rev-vdW-DF2 gives substitutional Pt at a site 2.3 Å below the Ru(10$\bar{1}$1) surface (remark: this method missed its lab check on pure metals) an energy to replace one ruthenium atom with platinum using the elemental solids as reservoirs of 0.29 eV and an E$_{segr}$ from a like site at 4.4 Å depth to this site (negative if exothermic) of 0.31 eV.
LAK on r2SCAN geometries predicts that Be-doped Si (Fd-3m, 7.7×10²⁰ cm⁻³, 1.56 at.% substitutional Be) (periodic charge-neutral doping, pristine r2SCAN lattice constants, SOC not included) (remark: not checked against measurements) has an E$_{V}$ − E$_{F}$ of 0.337 eV and a distance of the Fermi level below the bottom of the conduction band of 1.350 eV.
B3LYP-D4/C-PCM predicts that the first transition state in the aqueous oxidation of the Si-H bond of Si(OH)3-H by H2SO5 (3 further explicit waters, etchant at 1 mol/L, its parts already together, multistep oxidation; at this point: Si-O forms and 2 H transfers) has a Si–H distance to the leaving group of 1.463 angstrom, a magnitude of the imaginary frequency ν‡ of 64 cm-1, a r(Si–O, forming) of 2.383 angstrom and an entering group–reaction centre–leaving group angle of 75 °.
r²SCAN gives P at a vacancy trap on the Zr sublattice of ZrSi$_{2}$ (Cmcm) (P with 2 Si and 5 Zr neighbors, one Si having left its site to become an antisite on the Zr sublattice, including vacancy formation, P from PH$_{3}$ with H$_{2}$ as by-product, Zr chemical potential from pure Zr) (remark: not checked against measurements) an energy of solution ΔE$_{sol}$ (ZPE not included) of 4.23 eV and an E$_{sol}$ (with ZPE) of 4.05 eV.
PBEsol on r2SCAN geometries gives a substitutional antimony impurity ($\mathrm{Sb_{W}}$) in W (Im$\bar{3}$m) (remark: not checked against measurements) an E$_{sol}$(Sb) vs. bulk Sb of 1.90 eV.
RPBE gives intergranular diffusion of S along the Σ5 (310)[001] symmetrical tilt boundary in fcc Rh (remark: the same calculation in r2SCAN missed its lab check) a Q along [001] (formation + migration) of 1.14 eV, a Q along [1$\bar{3}$0] (formation + migration) of 1.12 eV, an activation energy in the easiest direction minus the bulk value of -0.95 eV and a difference between grain-boundary and bulk activation energies plus segregation energy (lowest-barrier direction) of -2.60 eV.
HSE06 on r2SCAN+rVV10 geometries gives the α-PbO$_{2}$ form of TiO$_{2}$ co-doped on the Ti sublattice with 2 Sc and 1 W per 16 formula units (lowest in energy of the arrangements tried, cell shape and volume relaxed, space group P1) (remark: not checked against measurements; the α-PbO2-type cell's phonons weren't tested) a calculated electronic band gap of 4.17 eV.
optB88-vdW//rev-vdW-DF2 predicts that Hf(NH$_{3}$)Cl$_{3}$(ads) → Hf(NH$_{2}$)Cl$_{3}$(ads) + H(ads) on HfN(100) with mixed Hf/N termination (remark: this method puts whole depositions too far uphill) has an energy change of the surface reaction, each species adsorbed on its own of -1.81 eV.